Simulation summary

gaseous ReO2Cl2, name: dichlorodioxorhenium by binary-encounter-Bethe (BEB) theory on Hartree-Fock orbitals with an ωB97M-V threshold (remark: not checked against measurements; its ionization threshold is unsure; Hartree-Fock's electronic state may differ from DFT's) → total electron impact ionisation cross-section at 10 eV 0.0250 Å², total electron impact ionisation cross-section at 12 eV 0.141 Å², total electron impact ionisation cross-section at 15 eV 0.717 Å², total electron impact ionisation cross-section at 20 eV 3.05 Å², total electron impact ionisation cross-section at 30 eV 6.92 Å², total electron impact ionisation cross-section at 50 eV 10.5 Å²
gaseous GeH(NH2)3, name: triaminogermane by binary-encounter-Bethe (BEB) theory on Hartree-Fock orbitals with an ωB97M-V threshold (remark: not checked against measurements) → total electron impact ionisation cross-section at 10 eV 0.0935 Å², total electron impact ionisation cross-section at 12 eV 0.501 Å², total electron impact ionisation cross-section at 15 eV 1.59 Å², total electron impact ionisation cross-section at 20 eV 3.87 Å², total electron impact ionisation cross-section at 30 eV 7.40 Å², total electron impact ionisation cross-section at 50 eV 10.4 Å²